Computed values

Crystal & Space group & Case & Method & Remark & Result & observed \\
\hline
Ga$_3$Mg$_3$Ni$_2$Pd & P$\bar{6}$ & uniaxial [11$\bar{2}$0] strain of -1% & r²SCAN & - & lattice parameter a 7.170 Å; lattice constant c 3.030 Å; density ρ 6.263 g/cm3; ⟨d$_{NN}$⟩ 2.572 Å; shortest Ga–neighbor distance in the first coordination shell 2.495 Å; longest Ga bond length in the first coordination shell 3.030 Å & - \\
CoPd$_2$ & Immm & - & PBEsol & - & lattice parameter a 2.679 Å; unit-cell edge length b 3.702 Å; lattice constant c 8.083 Å; density ρ 11.26 g/cm3; ⟨d$_{NN}$⟩ 2.621 Å; shortest Co–neighbor distance in the first coordination shell 2.632 Å & - \\
ZrO2 & Pnma & at 1.5 GPa & PBEsol & - & lattice parameter a 6.470 Å; unit-cell edge length b 3.995 Å; lattice constant c 9.618 Å; density ρ 3.292 g/cm3; ⟨d$_{NN}$⟩ 1.984 Å; shortest O–neighbor distance in the first coordination shell 1.942 Å & ZrO2 (monoclinic, P21/c) at ambient pressure: density 5.65 g/cm³ \\
AuBaMg & P$\bar{6}$2m & uniaxial [11$\bar{2}$0] strain of +1.5% & r²SCAN & - & lattice parameter a 8.245 Å; lattice constant c 4.434 Å; density ρ 6.740 g/cm3; ⟨d$_{NN}$⟩ 3.050 Å; shortest Mg–neighbor distance in the first coordination shell 2.828 Å; longest Mg bond length in the first coordination shell 3.658 Å & - \\
In$_2$Zr$_3$ & R$\bar{3}$m & at 2 gigapascals & r²SCAN & - & lattice parameter a 4.979 Å; lattice constant c 15.41 Å; density ρ 7.579 g/cm3; ⟨d$_{NN}$⟩ 2.963 Å; average nearest-neighbor distance at the 14-coordinate Zr site 3.262 Å & - \\
Li$_2$PbS$_2$Se$_2$Sn & P2 & - & HSE06 & - & lattice parameter a 6.810 Å; unit-cell edge length b 6.866 Å; lattice constant c 8.221 Å; density ρ 4.855 g/cm3; ⟨d$_{NN}$⟩ 2.507 Å; angle β between the conventional lattice vectors a and c 90.19 ° & - \\
Ga$_2$InTe$_3$ & C2/m & - & r2SCAN+D3(BJ) & - & lattice parameter a 17.92 Å; unit-cell edge length b 4.156 Å; lattice constant c 10.81 Å; density ρ 5.468 g/cm3; ⟨d$_{NN}$⟩ 2.608 Å; angle β between the conventional lattice vectors a and c 106.0 ° & - \\
ordered Sn$_{0.1875}$Ge$_{0.75}$Si$_{0.0625}$ & R3m & -1.6% (0001) biaxial strain & r²SCAN & - & lattice parameter a 4.069 Å; lattice constant c 81.29 Å; density ρ 5.366 g/cm3; ⟨d$_{NN}$⟩ 2.477 Å; shortest Si–neighbor distance in the first coordination shell 2.396 Å; longest Si bond length in the first coordination shell 2.536 Å & - \\
Bi$_2$HgSn & Pmmn & - & r²SCAN & - & lattice parameter a 3.336 Å; unit-cell edge length b 6.204 Å; lattice constant c 11.54 Å; density ρ 10.26 g/cm3; ⟨d$_{NN}$⟩ 3.103 Å & - \\
C$_{14}$H$_6$Br$_2$O$_2$ & P$\bar{1}$ & at 4 gigapascals & rVV10 & - & lattice parameter a 6.608 Å; unit-cell edge length b 7.752 Å; lattice constant c 10.82 Å; density ρ 2.562 g/cm3; ⟨d$_{NN}$⟩ 1.256 Å; shortest C–neighbor distance in the first coordination shell 1.084 Å & - \\
ordered ZnS$_{0.5}$Se$_{0.5}$ & R3m & at 1.5 gigapascals & r²SCAN & - & lattice parameter a 3.881 Å; lattice constant c 19.03 Å; density ρ 4.853 g/cm3; ⟨d$_{NN}$⟩ 2.346 Å; shortest Zn–neighbor distance in the first coordination shell 2.313 Å; longest Zn bond length in the first coordination shell 2.438 Å & - \\
pyrite-type iridium dioxide & - & - & r²SCAN & - & lattice parameter a 4.902 Å; density ρ 12.64 g/cm3; ⟨d$_{NN}$⟩ 2.006 Å; shortest Ir–neighbor distance in the first coordination shell 2.006 Å; longest Ir bond length in the first coordination shell 2.006 Å & IrO2 (tetragonal, P42/mnm): density 11.7 g/cm³ (298 K) \\
HfTaW6S12Se4 & Imm2 & at 2 GPa & r2SCAN+D3(BJ) & - & lattice parameter a 3.232 Å; unit-cell edge length b 48.94 Å; lattice constant c 5.595 Å; density ρ 8.117 g/cm3; ⟨d$_{NN}$⟩ 2.450 Å; shortest Se–neighbor distance in the first coordination shell 2.543 Å & - \\
Al$_2$CuYZn & I4mm & - & r²SCAN & - & lattice parameter a 4.054 Å; lattice constant c 10.70 Å; density ρ 5.131 g/cm3; ⟨d$_{NN}$⟩ 2.545 Å & - \\
BiSbO2Se & Cmmm & -1.5% biaxial strain in the (001) plane & r²SCAN & - & lattice parameter a 5.323 Å; unit-cell edge length b 11.98 Å; lattice constant c 5.478 Å; density ρ 8.400 g/cm3; ⟨d$_{NN}$⟩ 2.425 Å; shortest Bi–neighbor distance in the first coordination shell 2.354 Å & - \\
Mn3Fe2Ni2 & Imm2 & - & PBEsol & doubtful & lattice parameter a 2.454 Å; unit-cell edge length b 3.481 Å; lattice constant c 17.29 Å; density ρ 8.857 g/cm3; ⟨d$_{NN}$⟩ 2.428 Å; shortest Ni–neighbor distance in the first coordination shell 2.419 Å & - \\
CuFePdPt & I$\bar{4}$m2 & - & PBEsol & - & lattice parameter a 3.887 Å; lattice constant c 7.021 Å; density ρ 13.18 g/cm3; ⟨d$_{NN}$⟩ 2.619 Å & - \\
Co2NbGe2 & I4/mmm & - & r²SCAN & - & lattice parameter a 3.679 Å; lattice constant c 10.11 Å; density ρ 8.638 g/cm3; ⟨d$_{NN}$⟩ 2.387 Å & - \\
Ta$_2$V$_3$W & R$\bar{3}$m & -1% (11$\bar{2}$0) biaxial strain & r²SCAN & - & lattice parameter a 5.048 Å; lattice constant c 12.38 Å; density ρ 12.61 g/cm3; ⟨d$_{NN}$⟩ 2.665 Å; shortest Ta–neighbor distance in the first coordination shell 2.949 Å; longest Ta bond length in the first coordination shell 3.125 Å & - \\
AlBr$_6$GaPb & R3 & - & r2SCAN+D3(BJ) & - & lattice parameter a 6.847 Å; lattice constant c 22.26 Å; density ρ 4.318 g/cm3; ⟨d$_{NN}$⟩ 2.449 Å; shortest Al–neighbor distance in the first coordination shell 2.325 Å; longest Al bond length in the first coordination shell 2.435 Å & - \\
FeIrLaSi$_2$ & F222 & ordered variant in I$\bar{4}$m2 & r²SCAN & - & lattice parameter a 5.801 Å; unit-cell edge length b 5.803 Å; lattice constant c 10.12 Å; density ρ 8.637 g/cm3; ⟨d$_{NN}$⟩ 2.523 Å & - \\
BaCaCdSb$_2$ & Cmc2$_1$ & uniaxial [100] strain of +2% & HSE06 & - & lattice parameter a 4.853 Å; unit-cell edge length b 18.64 Å; lattice constant c 7.449 Å; density ρ 5.256 g/cm3; ⟨d$_{NN}$⟩ 3.087 Å; shortest Ca–neighbor distance in the first coordination shell 3.180 Å & - \\
Au$_4$LaSn$_4$Sr & P4mm & - & PBEsol & - & lattice parameter a 4.638 Å; lattice constant c 11.25 Å; density ρ 10.22 g/cm3; ⟨d$_{NN}$⟩ 2.852 Å & - \\
Al$_3$Ga$_3$N$_7$Sc & Cm & uniaxial [010] strain of -3% & r²SCAN & - & lattice parameter a 10.55 Å; unit-cell edge length b 3.082 Å; lattice constant c 9.703 Å; density ρ 4.586 g/cm3; ⟨d$_{NN}$⟩ 1.908 Å; shortest Sc–neighbor distance in the first coordination shell 2.034 Å & - \\